Computed values

PBEsol run on copper-containing Σ = 3 (110) twist boundary in body-centred cubic Mo, areal solute density 1.19 atoms/nm² (remark: the same calculation in r2SCAN missed its lab check) finished: min. E_seg, E(most stable segregation site) − E(most stable site in bulk Mo) = -0.25 eV